YCu2Ge2 in I4/mmm, r2SCAN structure / r²SCAN+SOC + Boltzmann transport with a constant relaxation time (remark: the same calculation in r2SCAN missed its lab check on Hall coefficients for a constant mean free path) / ordinary weak-field Hall coefficient at 295 K (negative if electron-like) (field along a) 1.08 ×10⁻¹⁰ m³/C / ordinary weak-field Hall coefficient at 295 K (negative if electron-like) (field along c) 0.070 ×10⁻¹⁰ m³/C / ordinary weak-field Hall coefficient at 295 K (negative if electron-like) (averaged over directions) 0.742 ×10⁻¹⁰ m³/C
α-titanium, r2SCAN-relaxed structure / r²SCAN + Boltzmann transport with a constant mean free path (remark: this method missed its lab check; the lattice has imaginary phonons at 295 K in one or more functionals; the bands' parts of the mean Hall coefficient nearly cancel, so unequal scattering could change even its sign) / ordinary weak-field Hall coefficient at 295 K (negative if electron-like) (field along a) -1.78 ×10⁻¹⁰ m³/C / ordinary weak-field Hall coefficient at 295 K (negative if electron-like) (field along c) 0.232 ×10⁻¹⁰ m³/C / ordinary weak-field Hall coefficient at 295 K (negative if electron-like) (averaged over directions) -1.11 ×10⁻¹⁰ m³/C
La₇Ir₃ in P6₃mc, #186, r2SCAN-relaxed structure / PBEsol + Boltzmann transport with a constant relaxation time (remark: the same calculation in r2SCAN missed its lab check on Hall coefficients for a constant mean free path) / ordinary weak-field Hall coefficient at 295 K (negative if electron-like) (field along a) 7.46 ×10⁻¹⁰ m³/C / ordinary weak-field Hall coefficient at 295 K (negative if electron-like) (field along c) 7.07 ×10⁻¹⁰ m³/C / ordinary weak-field Hall coefficient at 295 K (negative if electron-like) (averaged over directions) 7.33 ×10⁻¹⁰ m³/C
face-centered cubic potassium / PBEsol + Boltzmann transport with electron-phonon scattering (remark: the same calculation in r2SCAN missed its lab check on Hall coefficients for a constant mean free path) / ordinary weak-field Hall coefficient at 295 K (negative if electron-like) -4.44 ×10⁻¹⁰ m³/C / phonon-limited Hall mobility at 295 K 86 cm²/(V s)
Ni₅Ga₃Sn₂ in Cmcm, #63, r2SCAN-relaxed structure, a < c < b / LAK + Boltzmann transport with a constant relaxation time (remark: the same calculation in r2SCAN missed its lab check on Hall coefficients for a constant mean free path; so anisotropic that a polycrystal's value can lie far from the mean) / ordinary weak-field Hall coefficient at 295 K (negative if electron-like) (field along a) 2.85 ×10⁻¹⁰ m³/C / ordinary weak-field Hall coefficient at 295 K (negative if electron-like) (field along b) 0.544 ×10⁻¹⁰ m³/C / ordinary weak-field Hall coefficient at 295 K (negative if electron-like) (field along c) 1.26 ×10⁻¹⁰ m³/C / ordinary weak-field Hall coefficient at 295 K (negative if electron-like) (averaged over directions) 1.55 ×10⁻¹⁰ m³/C
Ti₈C₅ in R3̄m, #166, r2SCAN-relaxed structure / r²SCAN + Boltzmann transport with a constant mean free path (remark: this method missed its lab check; the bands' parts of the mean Hall coefficient nearly cancel, so unequal scattering could change even its sign) / ordinary weak-field Hall coefficient at 295 K (negative if electron-like) (field along a) 3.57 ×10⁻¹⁰ m³/C / ordinary weak-field Hall coefficient at 295 K (negative if electron-like) (field along c) 3.45 ×10⁻¹⁰ m³/C / ordinary weak-field Hall coefficient at 295 K (negative if electron-like) (averaged over directions) 3.53 ×10⁻¹⁰ m³/C
Pd₃As in I4̄, #82, r2SCAN-relaxed structure / r²SCAN+SOC + Boltzmann transport with a constant mean free path (remark: the same calculation in r2SCAN missed its lab check; the mean Hall coefficient's sign depends on the scattering that is assumed; so anisotropic that a polycrystal's value can lie far from the mean) / ordinary weak-field Hall coefficient at 295 K (negative if electron-like) (field along a) 0.785 ×10⁻¹⁰ m³/C / ordinary weak-field Hall coefficient at 295 K (negative if electron-like) (field along c) -5.89 ×10⁻¹⁰ m³/C / ordinary weak-field Hall coefficient at 295 K (negative if electron-like) (averaged over directions) -1.44 ×10⁻¹⁰ m³/C
Li₂AuIn in F4̄3m, #216, r2SCAN-relaxed structure / PBEsol + Boltzmann transport with a constant mean free path (remark: the same calculation in r2SCAN missed its lab check) / ordinary weak-field Hall coefficient at 295 K (negative if electron-like) 0.623 ×10⁻¹⁰ m³/C
rubidium graphite in Fddd, #70, relaxed using the r2SCAN functional, a the shortest axis and c the longest / PBEsol + Boltzmann transport with a constant relaxation time (remark: the same calculation in r2SCAN missed its lab check on Hall coefficients for a constant mean free path; so anisotropic that a polycrystal's value can lie far from the mean) / ordinary weak-field Hall coefficient at 295 K (negative if electron-like) (field along a) -6.25 ×10⁻¹⁰ m³/C / ordinary weak-field Hall coefficient at 295 K (negative if electron-like) (field along b) 3.69 ×10⁻¹⁰ m³/C / ordinary weak-field Hall coefficient at 295 K (negative if electron-like) (field along c) 2.86 ×10⁻¹⁰ m³/C / ordinary weak-field Hall coefficient at 295 K (negative if electron-like) (averaged over directions) 0.099 ×10⁻¹⁰ m³/C
NiAs-type NiBi in P63/mmc / PBEsol + Boltzmann transport with electron-phonon scattering (remark: the same calculation in r2SCAN missed its lab check on Hall coefficients for a constant mean free path) / ordinary weak-field Hall coefficient at 295 K (negative if electron-like) (field along a) -0.723 ×10⁻¹⁰ m³/C / ordinary weak-field Hall coefficient at 295 K (negative if electron-like) (field along c) -1.53 ×10⁻¹⁰ m³/C / ordinary weak-field Hall coefficient at 295 K (negative if electron-like) (averaged over directions) -0.992 ×10⁻¹⁰ m³/C / phonon-limited Hall mobility at 295 K (from the means over directions) 11 cm²/(V s)
YPdPb in P6̄2m, #189, r2SCAN-relaxed structure / PBEsol + Boltzmann transport with a constant mean free path (remark: the same calculation in r2SCAN missed its lab check; so anisotropic that a polycrystal's value can lie far from the mean) / ordinary weak-field Hall coefficient at 295 K (negative if electron-like) (field along a) -0.255 ×10⁻¹⁰ m³/C / ordinary weak-field Hall coefficient at 295 K (negative if electron-like) (field along c) 25.2 ×10⁻¹⁰ m³/C / ordinary weak-field Hall coefficient at 295 K (negative if electron-like) (averaged over directions) 8.23 ×10⁻¹⁰ m³/C
LuOs₃B₂ in P6/mmm, #191, r2SCAN-relaxed structure / LAK + Boltzmann transport with a constant relaxation time (remark: the same calculation in r2SCAN missed its lab check on Hall coefficients for a constant mean free path; the mean Hall coefficient's sign depends on the scattering that is assumed) / ordinary weak-field Hall coefficient at 295 K (negative if electron-like) (field along a) 1.79 ×10⁻¹⁰ m³/C / ordinary weak-field Hall coefficient at 295 K (negative if electron-like) (field along c) 2.59 ×10⁻¹⁰ m³/C / ordinary weak-field Hall coefficient at 295 K (negative if electron-like) (averaged over directions) 2.06 ×10⁻¹⁰ m³/C
LaPt₂Ge₂ in P4/nmm, #129, r2SCAN-relaxed structure / PBEsol + Boltzmann transport with a constant mean free path (remark: the same calculation in r2SCAN missed its lab check; so anisotropic that a polycrystal's value can lie far from the mean) / ordinary weak-field Hall coefficient at 295 K (negative if electron-like) (field along a) 0.436 ×10⁻¹⁰ m³/C / ordinary weak-field Hall coefficient at 295 K (negative if electron-like) (field along c) 0.057 ×10⁻¹⁰ m³/C / ordinary weak-field Hall coefficient at 295 K (negative if electron-like) (averaged over directions) 0.309 ×10⁻¹⁰ m³/C
TaBe₁₂ in I4/mmm, #139, r2SCAN-relaxed structure / HSE06 + Boltzmann transport with a constant mean free path (remark: the same calculation in r2SCAN missed its lab check) / ordinary weak-field Hall coefficient at 295 K (negative if electron-like) (field along a) 3.16 ×10⁻¹⁰ m³/C / ordinary weak-field Hall coefficient at 295 K (negative if electron-like) (field along c) 2.97 ×10⁻¹⁰ m³/C / ordinary weak-field Hall coefficient at 295 K (negative if electron-like) (averaged over directions) 3.10 ×10⁻¹⁰ m³/C
La₅B₂N₆ in C2/m, #12, relaxed using the r2SCAN functional, b the shortest axis and a the longest / PBEsol + Boltzmann transport with a constant relaxation time (remark: the same calculation in r2SCAN missed its lab check on Hall coefficients for a constant mean free path; so anisotropic that a polycrystal's value can lie far from the mean) / ordinary weak-field Hall coefficient at 295 K (negative if electron-like) (averaged over directions) -22.2 ×10⁻¹⁰ m³/C
BaAu₂ in P6/mmm, #191 / RPBE + Boltzmann transport with electron-phonon scattering (remark: the same calculation in r2SCAN missed its lab check on Hall coefficients for a constant mean free path) / ordinary weak-field Hall coefficient at 295 K (negative if electron-like) (field along a) -8.86 ×10⁻¹⁰ m³/C / ordinary weak-field Hall coefficient at 295 K (negative if electron-like) (field along c) -8.72 ×10⁻¹⁰ m³/C / ordinary weak-field Hall coefficient at 295 K (negative if electron-like) (averaged over directions) -8.81 ×10⁻¹⁰ m³/C / phonon-limited Hall mobility at 295 K (from the means over directions) 40 cm²/(V s)